Calculated properties

Q: What does HSE06 on r2SCAN geometries give for the nearest metal to an H on metal at an O vacancy holding one H (charge +1) in amorphous Ga-Zn-O with Ga:Zn = 1:5 (remark: such values missed their lab check; a learned potential made the glass; some sites include a lasting rearrangement of the glass)?
A: The size of the quadrupole coupling C_Q of ⁶⁷Zn (mean over 12 sites where that is Zn) is 19.3 MHz, the size of the quadrupole coupling C_Q of ⁶⁷Zn (lowest of 12 sites where that is Zn) is 4.1 MHz, the size of the quadrupole coupling C_Q of ⁶⁷Zn (highest of 12 sites where that is Zn) is 33.1 MHz, the scatter (1σ) of the size of the quadrupole coupling C_Q of ⁶⁷Zn (over 12 sites where that is Zn) is 7.5 MHz, the size of the quadrupole coupling C_Q of ⁷¹Ga (mean over 10 sites where that is Ga) is 13.6 MHz and the size of the quadrupole coupling C_Q of ⁷¹Ga (lowest of 10 sites where that is Ga) is 7.6 MHz.

Task: estimate the HSE06 ΔSCF on r2SCAN geometries result for a Zn atom (with a share of the trapped electrons; neighbours O at 2.00, 2.03 and 2.03 Å; nearest metal Ga at 2.36 Å; 2.88 Å from the defect) at interstitial H (charge -1; as a hydroxyl; nearest metals Ga at 2.5 Å, Ga at 2.6 Å, Zn at 2.6 Å, Zn at 2.9 Å and Zn at 3.4 Å) in amorphous Ga-Zn-O with Ga:Zn = 1:1 (remark: not checked against measurements; a learned potential made the glass; metals trap two of the electrons; includes a lasting rearrangement of the glass; without the cell's charged background, about 0.2 eV higher per unit of positive charge).
Answer: core-level Zn 2p binding-energy shift (relative to its element's mean in the defect-free film) -0.38 eV

Task: estimate the rev-vdW-DF2 result for subsurface interstitial S under the stepped Rh(211) surface (1.4 S atoms/nm², most stable site 2.15 to 4.3 Å deep) (remark: this method missed its lab check on pure metals; metastable, as a structure with a displaced host atom lies lower).
Answer: absorption energy (S taken from gaseous H2S minus H2, negative if exothermic) 2.01 eV and energy relative to S on the surface 4.68 eV

Task: estimate the r2SCAN+rVV10 result for the reaction C3H8(g) → CH(CH3)2* + H* (dissociative adsorption; CH(CH3)2 goes to the Al atom and H to the N atom) at two bonded surface atoms (bare Al and bare N) on clean AlN(10-10) (1.23 nm² cell).
Answer: zero-point correction to the activation barrier (from the adsorbed state) -0.13 eV, zero-point correction to the transition-state energy (relative to the separated reactants) -0.10 eV, zero-point correction to the adsorption energy before reaction 0.04 eV and zero-point correction to the reaction energy (from the separated reactants to the product) 0.01 eV

Q: What does RPBE-D3//r2SCAN+rVV10 give for Ti(OiPr)4 adsorbed on hydroxylated wurtzite ZnO(0001), with 5.6 bridging OH per nm² (coverage 0.69 per nm², intact) (remark: not checked against measurements; partly dissociated, with a bond stretched by over 18%; the slab has an unscreened polarization field; a bond of the surface opens)?
A: The adsorption energy (negative if bound) is -2.66 eV.

Q: What does DFT-HSE06 give for the point defect Ta_Hf in HfZrO₄ (Pc, monoclinic) (total magnetization (μB): 2 for q = -1, 1 for q = -2) (remark: one charge is never the lowest (negative U); the host also self-traps holes; from an extrapolated curve; such barriers missed their lab check, and real ones can be far lower)?
A: The Marcus capture barrier (hole capture at charge -2) is 2.00 eV.

Q: What does r2SCAN+rVV10 give for the reaction AsH3(g) + Cl* → AsH2* + HCl(g) (exchange with a surface group; the molecule's H atom bonds to the surface group's Cl atom, and the rest of the molecule stays on the surface) at a surface Ga atom on otherwise adsorbate-free GaSb(110) surface (H on an adjacent Sb, 1.58 nm² surface cell)?
A: The H-Cl distance at the transition state (a bond that the reaction forms) is 1.31 Å, the As-H distance at the transition state (a bond that the reaction breaks) is 2.85 Å, the Ga-Cl distance at the transition state (a bond that the reaction breaks) is 2.74 Å and the lower bound on the transition state's imaginary frequency is 256 cm-1.

Task: estimate the r2SCAN on HSE06 geometries result for the (Cuᵢ–N_O) defect complex in sapphire (Al₂O₃) (charge -1, spin 1/2, about C1 symmetry, nucleus: Cu with 1 N at 1.93 Å, 3 O at 2.01 to 2.29 Å and 2 Al at 2.12 to 2.25 Å, part of the defect, 2.12 Å from the atom with the most spin) (remark: transition-metal guests' couplings missed their lab check; this charge is never the stable one).
Answer: isotropic ⁶³Cu hyperfine coupling a 2683 MHz and axial ⁶³Cu hyperfine coupling b (A∥ = a + 2b) 71.1 MHz

Q: What does rev-vdW-DF2 give for the reaction TiCl4(g) + 1/2 H2(g) + NH3(g) → TiN(s) + 4 HCl(g) (remark: this method missed its lab check, putting depositions too far uphill)?
A: The electronic reaction energy is 1.82 eV, the reaction free energy with each gas at 1 bar (200 °C) is 0.72 eV, the reaction free energy with each gas at 1 bar (300 °C) is 0.55 eV and the reaction free energy with each gas at 1 bar (400 °C) is 0.38 eV.

Q: What does HSE06 on r2SCAN geometries give for a recoiling Si atom in SiC (P63mc) (4H polytype, on one of the polytype's inequivalent sites, bonded to 4 C, 192-atom cell at 0 K, kicked about 3° off [11-20], 37° from pointing at a bonded neighbour, on a line that passes 0.2 Å from the Si atom 3.1 Å ahead, one trajectory after a recoil of 56.3 eV) (remark: not checked against measurements)?
A: The energy stored in the relaxed damage is 11.81 eV.

Task: estimate the DFT-r2SCAN result for an In atom (neighbours O at 2.14, 2.14, 2.22, 2.22 and 2.53 Å; H at 1.91 Å; nearest metal Ga at 3.00 Å; 1.91 Å from the defect) at an O vacancy holding two H (charge 0; as two H on metals; the missing O was bonded to 2 In and 1 Ga; nearest metals Ga at 2.0 Å, In at 2.0 Å, In at 2.2 Å, Ga at 3.2 Å and Ga at 3.4 Å) in amorphous InGaZnO_x (In/Ga/Zn molar ratio 3/2/1) (remark: not checked against measurements; a learned potential made the glass; with the core hole its sign may differ).
Answer: initial-state In 1s binding-energy shift (relative to its element's mean in the defect-free film) 0.37 eV and initial-state In 1s binding-energy shift (relative to the same atom without the defect) 0.28 eV

Task: estimate the HSE06 on r2SCAN geometries result for interstitial Zr at the 90° Shockley partial in Si (Fd-3m) (Burgers vector 1/6⟨112⟩, line along ⟨110⟩, glide plane (111), core structure: glide set, with the single-period reconstruction, one defect per 15.4 Å of line) (remark: not checked against measurements).
Answer: most stable charge state (at the core, Fermi level at mid-gap) 1 e, most stable charge state (in the bulk, Fermi level at mid-gap) 1 e, transition level above the bulk valence band (+2/+1, at the core) 0.36 eV, transition level above the bulk valence band (+1/0, at the core) 0.58 eV, transition level above the bulk valence band (+3/+2, in the bulk) 0.01 eV and transition level above the bulk valence band (+2/+1, in the bulk) 0.16 eV

Q: What does DFT-PBEsol give for monoclinic (P21/c) HfO2 with Sc on 3.12% of the cation sites and V on 3.12% of the cation sites (stress-free, one quasi-random Hf30ScVO64 cell)?
A: The mean static permittivity (at fixed strain) is 19.8, the lowest principal static permittivity (at fixed strain) is 15.6, the middle principal static permittivity (at fixed strain) is 20.7 and the highest principal static permittivity (at fixed strain) is 22.9.

Q: What does r2SCAN+rVV10 give for the reaction Ga-O + CH3OH → Ga-OCH3 + H-O of one molecule with one Ga-O bond in non-crystalline InGaZnO₄ (for one 1.91 Å Ga–O bond chosen for a low-energy transition state, attacked Ga bonded to 5 O, leaving O bonded to 2 Ga and 1 In at 104° and 105° to that bond) (remark: barely checked against measurements; a learned potential made the glass; other bonds change too; probably about 0.2 eV too low, to judge by coupled cluster on molecules; the search is unsure in glasses with a metal)?
A: The transition-state energy (relative to the free gas and the empty glass) is 0.56 eV.

Q: What does G₀W₀@r2SCAN + r2SCAN relaxation energies give for Nb on Al's site in YAl3N4 (Cm) (an ordered alloy, on the 2a site with 4 N neighbours at a mean 1.95 Å) (remark: less sure for a partly filled d or f shell; the host's gap may be too narrow; not converged with the cell's size; not checked against measurements)?
A: The transition level above valence band (+2/+1) is 2.54 eV.

Task: estimate the rev-vdW-DF2 result for interstitial H beneath the Al-terminated (110) surface of γ-TiAl (indices of the four-atom cell, the most weakly bound atom of an adsorbed layer of 10.2 H atoms/nm² (7 per cell), with the others left on the surface, most stable site up to 2.15 Å deep).
Answer: largest displacement of a host atom (in the cell, from all its H atoms together) 0.08 Å and strain energy of the host lattice (in the cell, from all its H atoms together) 0.12 eV